{"compound": "interstitial C at the metastable form of the coincidence interface of Si-terminated NiSi2(111) with N-terminated TiN(111)", "system": "interfacial solute density of one atom per 0.88 nm², 7:12 surface cells in coincidence at 10.9°, TiN side strained by -2.8% and -2.8%", "method": "DFT (r2SCAN)", "remark": "not checked against measurements; an idealized interface, with no sites tried inside the TiN; the clean interface may be only metastable; the conductor would break within itself first; the fracture surfaces are metastable", "ΔEFS of an interstitial solute, bulk NiSi₂ site to TiN fracture surface (negative if bound) [eV]": -3.34}
{"compound": "interstitial H at the metastable form of the coincidence interface of Si-terminated NiSi2(111) with O-terminated α-quartz SiO2(0001)", "system": "interfacial solute density of one atom per 0.88 nm², 7:4 surface cells in coincidence at 19.1°, SiO₂ side strained by 2.4% and 2.4%", "method": "DFT (r2SCAN)", "remark": "not checked against measurements; an idealized interface, with no sites tried inside the SiO2; the partner has distorted; the clean interface may be only metastable; the fracture surfaces are metastable; the conductor would break within itself first; the bare oxygen-rich face may have a lower form", "free-surface segregation energy (interstitial, bulk NiSi₂ reference, solute on the NiSi₂ fracture face, negative = binding) [eV]": -2.28}